Computed values

Formula, Space group, Case, Functional, Remark, Result
PbZrSn₂O₆, "P4mm, No. 99", external pressure of 7.5 GPa, hybrid DFT (HSE06), -, volume 13.4 Å³ per atom
GaAl4P4As, R3m, -, hybrid DFT (HSE06), -, onset of strong absorption (10 per μm) 3.902 eV; reflectance at 589 nm 24.35 %; refractive index at 589 nm 2.948; extinction coefficient at 589 nm 0.000; refractive index at 193 nm 2.425; extinction coefficient at 193 nm 3.016
PbHg3SeTe3, Pmm2, -, DFT (r2SCAN), doubtful: two programs disagree under PBEsol, hole mass (harmonic mean over directions) 2.196 m_e
GaZn₃Sr, "I4mm, No. 107", -0.75% equibiaxial strain in (110), DFT (LDA), -, density of states within about 0.2 eV of the Fermi level 0.454 states/eV per atom
AuAsSe, "P2₁/m, No. 11", external pressure of 3 GPa, DFT-PBEsol, -, volume 19.4 Å³ per atom
Pt₃Ta, "Pm-3m, No. 221", "+2% biaxial strain parallel to (110), zero out-of-plane strain", DFT (r2SCAN), doubtful, energy relative to the unstrained cell 22.68 meV/atom
PtCo₂Nb₃Si₃, "P3m1, No. 156", -, SevenNet-l3i5 (machine-learned potential), -, bulk modulus 164 GPa
HfTa₃O₈, "Cmmm, No. 65", -, r2SCAN-L, "doubtful: the cells may differ in a second way, such as a distortion that only some of them made, so their differences needn't come from the stated change", density of states within about 0.4 eV of the Fermi level 0.925 states/eV per atom